Q: What does r2SCAN meta-GGA give for Al substituting for Co (site 1 of 2) in Co3B2O6 [Pnnm] (1 in 12) (remark: not the ground state)?
A: The net spin moment of the cell is 32 μB and the largest spin moment on one atom is 2.624 μB.

Task: estimate the HSE06 hybrid DFT result for a gadolinium substitutional on tantalum (GdTa) in double perovskite strontium aluminum tantalate (1 in 4) (remark: doubtful: it includes the strain energy of another functional's geometry).
Answer: substitution energy 7.40 eV

Task: estimate the PET-OMat-S (machine-learned potential) result for the neutral silicon vacancy (VSi) in Al3FeZr3Si2 [P31m] (27-atom cell, from the pure elements).
Answer: defect formation energy 2.43 eV

Task: estimate the r2SCAN meta-GGA result for a chlorine substitutional on selenium (ClSe) (next to 2 Cd and 4 Mg) in Cd4Mg2S3Se3 [P2/m] (1 in 6).
Answer: lattice constant a 6.778 Å, lattice constant b 3.900 Å, lattice constant c 9.535 Å, mean distance from the doped site to its 6 nearest neighbours 2.838 Å and change in volume per atom 0.541 %

Task: estimate the DFT (PBEsol) result for the (100) surface of Hf6MoAl [I4/mmm] (9.0 Å film).
Answer: surface energy 1.88 J/m²

Task: estimate the MS-PBEl result for SnIr [P-3m1].
Answer: density of states within about 0.4 eV of the Fermi level 0.425 states/eV per atom

Q: What does HSE12s give for LiMn3Pt4Sn4 [P-43m]?
A: The density of states within about 0.4 eV of the Fermi level is 0.414 states/eV per atom, the spin polarisation near the Fermi level is -11.23 %, the largest spin moment on one atom is 4.584 μB and the energy of mixing from LiPtSn and MnPtSn in the F-43m structure is 6.464 meV/atom.

Q: What does MS-PBEl give for the neutral carbon vacancy (VC) (site 1 of 2) in Mo2W4C3 [Cm] (27-atom cell, from the pure elements) (remark: doubtful: it includes the strain energy of another functional's geometry)?
A: The defect formation energy is 0.43 eV.

Task: estimate the r2SCAN+D3(BJ) result for Ga2Al2TeSe3 [P3m1].
Answer: lattice constant a 3.833 Å and lattice constant c 32.85 Å

Q: What does DFT (PBEsol) give for Zn4HgSTe4 [R3m]?
A: The volume is 27.3 Å³ per atom.

Q: What does DFT (PBEsol) give for SnCuAuAg [P3m1]?
A: The volume is 19.2 Å³ per atom.

Q: What does r2SCAN meta-GGA give for a zinc substitutional on gallium (ZnGa) (site 2 of 3) in Al3Ga3ScN7 [R3m] (8.33% Zn)?
A: The lattice constant a is 2.963 Å, the lattice constant c is 50.83 Å, the mean distance from the doped site to its 6 nearest neighbours is 2.154 Å and the change in volume per atom is 0.216 %.

Q: What does optB88-vdW give for a neutral sulfur self-interstitial (S_i) in TaZr3S8 [R-3m] (24-atom cell, from the pure elements) (remark: doubtful: it includes the strain energy of another functional's geometry)?
A: The defect formation energy is 1.08 eV.

Task: estimate the r2SCAN meta-GGA result for the neutral yttrium vacancy (VY) in AlTaY [P4/nmm] (24-atom cell, from the pure elements).
Answer: defect formation energy 3.62 eV

Q: What does LDA (VWN) give for a (001) film of AuAg4 (about 10 Å thick ({100} on the underlying cubic axes), with Cu for the outermost Ag)?
A: The density of states within about 0.2 eV of the Fermi level is 0.252 states/eV per atom.

Q: What does MACE-MPA-0 (machine-learned potential) give for Cu2NaKTe2 [P-3m1]?
A: The bulk modulus is 29 GPa.